{"compound": "Al6N5P", "space_group": "P31m", "system": "biaxial ε_∥ = -1.2%, (0001) plane", "method": "DFT (r2SCAN)", "remark": "without LO-TO splitting", "highest optical phonon frequency at Γ [cm^-1]": 754}
{"compound": "PbCaLi2Br6", "space_group": "R3", "method": "hybrid DFT (HSE06)", "calculated E_g [eV]": 4.62}
{"compound": "LaCoNiP2", "space_group": "I-4m2", "system": "+1% biaxial strain in the (001) plane", "method": "DFT (r2SCAN)", "remark": "doubtful: two programs disagree under PBEsol", "c-axis length [angstrom]": 10.98, "ε_zz (z normal to the (001) plane) [%]": -1.345}
{"compound": "TiNbGe", "space_group": "I4/mmm", "method": "hybrid DFT (HSE06)", "lowest zone-centre optic mode frequency (negative when imaginary) [cm^-1]": 122.0}
{"compound": "VTa5C6", "space_group": "P-3m1", "method": "r2SCAN-L", "mean density of states in a window of roughly ±0.4 eV centred on E_F [states/eV per atom]": 0.366}
{"compound": "GaB4As3PSb", "space_group": "P1", "system": "-2.4% uniaxial strain along [100], other dimensions held", "method": "DFT (r2SCAN)", "static k value": 10.8}
{"compound": "GaCu2SbSe4", "space_group": "I-42m", "method": "r2SCAN+rVV10", "V/N [Å^3/atom]": 23.9}
{"compound": "Tl4H3F", "space_group": "I4/mmm", "method": "WC", "remark": "doubtful: it includes the strain energy of another functional's geometry", "formation energy per atom [eV/atom]": -0.03}
{"compound": "ScAlSi", "space_group": "I4/mmm", "method": "DFT-PBEsol", "mean density of states in a window of roughly ±0.2 eV centred on E_F [states/eV per atom]": 0.423, "Hill-averaged shear modulus G_H [GPa]": 55.71, "VRH Young's modulus [GPa]": 141.4, "elastic stiffness c11 [GPa]": 172.1, "elastic stiffness c12 [GPa]": 89.04, "elastic stiffness c13 [GPa]": 39.56}
{"compound": "Cd2La", "space_group": "Fd-3m", "method": "DFT-PBEsol", "B_0 [GPa]": 59}
{"compound": "Al6Zn2Cu", "space_group": "P-62m", "method": "MACE-MPA-0 (machine-learned potential)", "B_0 [GPa]": 43}
{"compound": "Cu2AlBS4", "space_group": "I-4", "system": "-0.8% biaxial strain in the (001) plane", "method": "hybrid DFT (HSE06)", "ε_zz (z normal to the (001) plane) [%]": 0.858}